At the ωB97X-D3(BJ) level, Co(acac)2(g) + O(g) → Co(CH₃C(O)CHC(CH₂)O)(acac)(g) + OH(g) (acac: acetylacetonate) shows a length of the reacting C–H bond in the first reactant of 1.10 Å, a Mayer bond index for the C-H bond that reacts in the first reactant of 0.95, a Hirshfeld atomic charge on cobalt in reactant 1 of 0.43 e and a partial charge on the reacting carbon atom of the first reactant (Hirshfeld) of -0.12 e. At the r²SCAN+rVV10 level, the reaction S-S + H2 → S-H + H-S of one molecule with one S-S bond in glassy GeS₂ (at one 2.05 Å bond picked for a low transition state and as typical, with the attacked S bonded to 1 S and 1 Ge, and the leaving S to 1 S and 1 Ge at an angle of 100° to the bond) (remark: not checked against measurements; a learned potential made the glass; includes a lasting rearrangement of the glass) shows an initial-state energy (molecule next to the bond) referenced to the free gas and the bare glass of 0.16 eV. According to a collision-limit estimate on ωB97M(2)//PBE0-D3(BJ), the gas-phase reaction WCl5(NH3) → WCl5 + NH3 (remark: not checked against measurements; spin-orbit coupling is treated only roughly) has a log₁₀ of the upper-bound high-pressure-limit rate coefficient in s⁻¹ at 200 °C of 4.6, a log₁₀ of the upper-bound high-pressure-limit rate coefficient in s⁻¹ at 300 °C of 6.9 and a log₁₀ of the upper-bound high-pressure-limit rate coefficient in s⁻¹ at 400 °C of 8.4. At the r²SCAN-D4//ωB97X-D3(BJ) level, the gas-phase ion-pair formation e⁻ + VEt3(OH) → VEt3⁺ (rearranged) + OH⁻ + e⁻ (remark: not checked against measurements) shows a thermochemical threshold at 0 K of 8.88 eV.